Computed values

At the mBJ level, PtPdTe4 (P21/c) (-1.2% uniaxial strain along [001]) shows a calculated band-gap energy of 0.00 eV.

According to PBE+U, Co3ZnFe8O16 (P-4m2, tetragonal) has a magnetization M of 1.11 μB per atom.

At the HSE06@PBE level, rock-salt AgCl (Fm-3m) shows a calculated band-gap energy of 2.35 eV. Experiment gives it a band gap of 3.2 eV (298 K).

At the rev-vdW-DF2 level, AlB2N3 (Cm, monoclinic) (external pressure of 4 GPa) (remark: doubtful) shows a hole effective mass mh* harmonically averaged over directions of 1.081 mₑ.